First-principles data

With time-dependent LDA, we obtain for orthorhombic ZrBeB₄ [No. 65] a main peak position of the TDDFT energy-loss function of 22.4 eV.
Calculations on monoclinic AlBS₄ [No. 12] with time-dependent LDA yield a main peak position of the TDDFT energy-loss function of 21.5 eV.
With time-dependent LDA, we obtain for orthorhombic MoTc₃Al₂B₄ [No. 38] a main peak position of the TDDFT energy-loss function of 24.4 eV.
Calculations on Fe2B3 [P63/mmc] with time-dependent LDA yield a main peak position of the TDDFT energy-loss function of 27.2 eV.
With time-dependent LDA, we obtain for MgBe2Cl6 [C2] a main peak position of the TDDFT energy-loss function of 20.7 eV.
Calculations on HfNb4C3N2 [R-3m] with time-dependent LDA yield a main peak position of the TDDFT energy-loss function of 24.2 eV.
Calculations on cubic PtBe₅ [No. 216] with time-dependent LDA yield a main peak position of the TDDFT energy-loss function of 22.2 eV.
Calculations on gamma'-MoC [P63/mmc] with time-dependent LDA yield a main peak position of the TDDFT energy-loss function of 27.0 eV.
Calculations on hexagonal VCr₂AlC₂ [No. 194] with time-dependent LDA yield a main peak position of the TDDFT energy-loss function of 24.3 eV.
With time-dependent LDA, we obtain for rhombohedral MgCN₂ [No. 166] a main peak position of the TDDFT energy-loss function of 21.8 eV.
Calculations on A15 Mo3Pt [Pm-3n] with time-dependent r2SCAN yield a main peak position of the TDDFT energy-loss function of 26.1 eV.
With time-dependent r2SCAN, we obtain for orthorhombic LiCl₃ [No. 62] a main peak position of the TDDFT energy-loss function of 20.5 eV.